GGA-PBEsol predicts that InGaAl3Sb5 [Imm2] has an effective mass of electrons of 0.05 m_e.

GGA-PBE predicts that Rb2ScAgBr6 [Fm-3m] (+4.5% biaxial strain parallel to (111), zero out-of-plane strain) has an effective mass of electrons of 0.53 m_e.

GGA-PBE gives wurtzite CdTe [P63mc] (-3% biaxial strain in the (0001) plane) an effective mass of electrons of 0.06 m_e. Experiment gives unstrained CdTe (F-43m) an electron mass of 0.098 m_e (polaron mass, cyclotron resonance).

WC predicts that Ga2AlP2As [P3m1] has an effective mass of electrons of 0.09 m_e.

GGA-PBE predicts that SnGeSe2 [Pmn2_1] (remark: doubtful) has an effective mass of electrons of 0.22 m_e.

GGA-PBE predicts that Al4AsSb3 [P-43m] has an effective mass of electrons of 0.17 m_e.

GGA-PBEsol gives TiP2S6 [Fdd2] (remark: doubtful) an effective mass of electrons of 2.10 m_e.

GGA-PBE gives PbSiO4 [I-4] an effective mass of electrons of 0.78 m_e.

PW91 gives InCrO3 [Pna2_1] (+1.6% (100) biaxial strain) (remark: doubtful: the result may have an error that comes from the set-up or the analysis) an effective mass of electrons of 0.35 m_e.

DFT-LDA predicts that Ge3SiO8 [Immm] ([100] axis strained uniaxially by -3.6%) has an effective mass of electrons of 0.34 m_e.

vdW-DF-cx gives Mo2S3Se [P3m1] ([0001] axis strained uniaxially by -2%) an effective mass of electrons of 0.59 m_e.

GGA-PBEsol gives GeSi3O8 [Pmmm] (-0.5% uniaxial strain along [001]) an effective mass of electrons of 0.43 m_e.

GGA-PBE predicts that PbCaHf2O6 [P4/mmm] has an effective mass of electrons of 0.63 m_e.

GGA-PBEsol predicts that PdAs2 [C2/c] has an effective mass of electrons of 0.20 m_e.

GGA-PBEsol predicts that KO3Br [R3m] (sheared by +3% between the [0001] and [11-20] axes) has an effective mass of electrons of 0.71 m_e.

GGA-PBEsol gives Zn6MoWN8 [Pm] (+0.5% (010) biaxial strain) an effective mass of electrons of 1.49 m_e.

GGA-PBEsol gives In6P3As2Sb [P-4m2] (at 6 GPa) (remark: doubtful: the gap is so narrow that the bands may be inverted) an effective mass of electrons of 0.03 m_e.

r²SCAN gives Ca4ZnO5 [I4/mmm] an effective mass of electrons of 0.49 m_e.

GGA-PBE gives HfTi2SiO8 [C2/m] (+2% biaxial strain in the (001) plane, other dimensions held) (remark: doubtful) an effective mass of electrons of 1.34 m_e.

r²SCAN predicts that Sr2HfZrO6 [Amm2] has an effective mass of electrons of 0.57 m_e.

DFT-LDA predicts that CaAg2GeO4 [I-42m] has an effective mass of electrons of 0.22 m_e.

PBE+D3(BJ) gives Zn4Te3S [Cc] (P1 order with 42% unlike pairs) an effective mass of electrons of 0.12 m_e.

PBE+D3 predicts that BiCl3 [P-31m] has an effective mass of electrons of 0.75 m_e.

GLLB-SC gives CdZn3O4 [Cm] an effective mass of electrons of 0.20 m_e.